Simulation summary

In3AlAs4 (P-43m), interstitial Fe, an ordered alloy
functional: DD-RSH-CAM
remark: this charge state isn't settled
nearest-neighbor Fe-As distance (charge state +2): 2.53 Å